Simulation summary

1. (001)-oriented orthorhombic NbIrB3 surface in Cmcm, thickness t = 9.5 Å: mBEEF work function 5.25 eV
2. tetragonal CaAg2GeSi in I4mm: PBEsol formation energy -0.35 eV/atom